When a hexagonal CdS (11-20)/ScAuSn (110) stack is calculated with r²SCAN+rVV10, the work of separation is 1.43 J/m2, the minimum interfacial distance is 2.49 Å and the interfacial dipole energy is 0.48 eV.